Computed values

formula  symmetry  case  functional  defect formation energy of the +2 charge state for E_F at the valence band edge [eV]  defect formation energy of the +1 charge state for E_F at the valence band edge [eV]  defect formation energy of the 0 charge state for E_F at the valence band edge [eV]  defect formation energy of the -1 charge state for E_F at the valence band edge [eV]  defect formation energy of the -2 charge state for E_F at the valence band edge [eV]  defect formation energy of the -3 charge state for E_F at the valence band edge [eV]
tetragonal Cu2AlBSe4  #82  vanadium replacing Cu, lattice site 2a (0 0 0), growth environment most favourable for its incorporation  r²SCAN with HSE06 band edges  2.02  2.35  3.99  5.78  8.11  10.91